DFT results

| formula | space group | system | method | remark | result | experiment |
|---|---|---|---|---|---|---|
| Zn2Ge3O8 | C2/m | (1 0 0) face, slab thickness = 4.8 Å | HSE06 hybrid DFT | - | calculated band gap 4.7 eV | - |
| intermetallic Ca2MgZn3 | R-3m | - | r2SCAN meta-GGA | - | unit-cell edge length a 5.685 angstrom; c-axis length 13.80 angstrom | - |
| TeO2 | Pmc21 | - | evGW@r2SCAN | - | optical absorption threshold at 10 per micron 5.412 eV; power reflection coefficient at 589 nm 12.71 %; 589 nm refractive index 2.108; imaginary refractive index (589 nm) 0.000; 193 nm refractive index 2.879; imaginary refractive index (193 nm) 1.059 | TeO2 (P41212): refractive index = 2.26 (at 633 nm) |
| RbKGe2H6 | Pm | - | HSE06 hybrid DFT | - | GH 6.40 GPa; modulus of elasticity (Hill average) 15.98 GPa; excess enthalpy over a mechanical mixture of P21/m KGeH3 and P21/m RbGeH3 1.960 meV per atom; Poisson's ratio (Voigt–Reuss–Hill average) 0.249; polycrystalline longitudinal sound velocity 2.777 km s⁻¹; isotropic aggregate VS 1.605 km s⁻¹ | - |
| Hg2Cd4SeSTe4 | C222 | - | HSE06 hybrid DFT | doubtful: it includes the strain energy of another functional's geometry | excess enthalpy over a mechanical mixture of I-4m2 Cd2HgSTe2 and I-4m2 Cd2HgSeTe2 -0.287 meV per atom | - |
| Sc2Rh4Pt2B (scandium rhodium platinum boride) | I4/mmm | (1 0 1) face, slab thickness = 9.2 Å | DFT (PBEsol) | - | work function 5.0 eV | - |
| W3GeSi5 | Fmm2 | As atom occupying a Si lattice site (next to 1 Ge, 4 Si and 5 W), 1 of 15 replaced | HSE06 hybrid DFT | doubtful: it includes the strain energy of another functional's geometry | substitution energy E_sub 1.3 eV | - |
| Ca2RuIrO6 (calcium ruthenium iridium oxide) | C2/m | - | DFT (PBEsol) | - | N(E) within ~0.4 eV of EF 0.605 states/eV per atom; spin polarization around the Fermi energy -2.25 %; largest single-site spin moment (m_max) 0.197 μ_B | - |
| BiAl2SbO8 | Cmmm | neutral Sb-on-Al antisite, 24-atom host supercell | DFT (PBEsol) | doubtful | calculated widest DOS gap near the Fermi level EF 0.388 eV | - |
| MgHfAs2 (magnesium hafnium arsenide) | R3m | - | r2SCAN-L | - | calculated band gap 0.0 eV | - |
| half-Heusler IrZrAs | - | - | HSE12s | - | calculated band gap 1.0 eV | - |
| intermetallic Co2NiAgAl4 | Cmmm | (1 0 0) face, slab thickness = 9.1 Å | r2SCAN meta-GGA | - | mean NN distance 2.457 angstrom; slab thickness between the outermost nuclei 8.199 angstrom; shortest interatomic distance 2.383 angstrom | - |
| ZnVO3 (zinc vanadium oxide) | Pnma | (0 0 1) face, slab thickness = 10.1 Å | HSE06 hybrid DFT | doubtful | conduction band minimum below the vacuum level 5.7 eV | - |
| intermetallic WCo2Pt | I-4m2 | (1 0 0) face, slab thickness = 9.1 Å | r2SCAN meta-GGA | - | N(E) within ~0.2 eV of EF 0.783 states/eV per atom; spin polarization around the Fermi energy -11.50 %; largest single-site spin moment (m_max) 1.947 μ_B | - |
| intermetallic Pt4Cu3 | R3 | Pd atom occupying a Pt lattice site (site 1 of 2), 1 of 16 replaced | PET-OMat-S (machine-learned potential) | - | substitution energy E_sub 0.0 eV | - |
| Rh2Al5 | P63/mmc | Ti substituting for Rh (12-fold site), 1 in 8 | DFT (PBEsol) | - | N(E) within ~0.4 eV of EF 0.337 states/eV per atom | - |
| intermetallic Ti2CoPd | Cmmm | - | HSE12 | - | atomic volume 14 Å3/atom | - |
| Zn2Sr2Sb2O | P63/mmc | - | HSE06 hybrid DFT | - | calculated widest DOS gap near the Fermi level EF 1.150 eV; calculated energy separation between the highest filled and lowest empty states 1.150 eV | - |
| K2Li2PbO4 (potassium lithium lead oxide) | C2/m | neutral K interstitial, supercell size: 27 atoms, reference: pure elements | r2SCAN+rVV10 | - | energy of formation 1.9 eV | - |
| LaVO4 | I41/a | (001) surface, 8.9 Å film | DFT-LDA | - | ionization potential 7.0 eV | - |
| WNb2Si3C6 | P3m1 | - | vdW-DF2 | - | N(E) within ~0.4 eV of EF 0.321 states/eV per atom | - |
| DyCuAl | P-62m | - | PBEsol+SOC | - | total magnetic moment per atom 1.6 μ_B/atom | saturation moment per atom = 2.89 μB (Fe2P type, printed per rare-earth atom) |
| Cs2CdNiF6 (cesium cadmium nickel fluoride) | Fm-3m | - | DFT (PBEsol) | not the ground state | effective mass of electrons 1.34 mₑ | - |
| BiIn6Sb2Se3 | C2/m | - | HSE12s+SOC | - | N(E) within ~0.4 eV of EF 0.290 states/eV per atom | - |
| Hf2TiO6 | P42/mnm | (001) surface, 9.4 Å film | HSE06 hybrid DFT | - | mean NN distance 1.902 angstrom; slab thickness between the outermost nuclei 7.835 angstrom; shortest interatomic distance 1.824 angstrom | - |
| PdSnS (palladium tin sulfide) | P213 | neutral S-on-Pd antisite, 24-atom host supercell | HSE06 hybrid DFT | - | calculated widest DOS gap near the Fermi level EF 0.478 eV; calculated energy separation between the highest filled and lowest empty states 0.478 eV | - |
| InGa2TeSe2 | Cm | sheet, 1 layer | MACE-MPA-0+D3(BJ) (machine-learned potential) | - | ΔHf -0.4 eV atom⁻¹ | - |
| Ni2AgSn4 | R-3m | (0001) surface, 8.8 Å film | PET-OMat-S (machine-learned potential) | - | surface energy γ 0.8 J/m² | - |
| intermetallic MgScZrIr | F-43m | (1 1 0) face, slab thickness = 14.1 Å | SCAN+rVV10 | doubtful: the cells may differ in a second way, such as a distortion that only some of them made, so their differences needn't come from the stated change | work function 3.2 eV | - |
| intermetallic Hf3CoNi2Al3 | P-62m | - | HSE06 hybrid DFT | - | ΔHf -0.6 eV atom⁻¹ | - |
| SnGe3 (tin germanide) | C2/m | neutral Sn-on-Ge antisite (site 6 of 6), Sn-rich environment, 32 atoms per supercell | r2SCAN meta-GGA | - | energy of formation 0.2 eV | - |
| intermetallic V3W2Mo3 | Immm | (1 0 0) face, slab thickness = 7.7 Å | AM05 | - | work function 3.3 eV | - |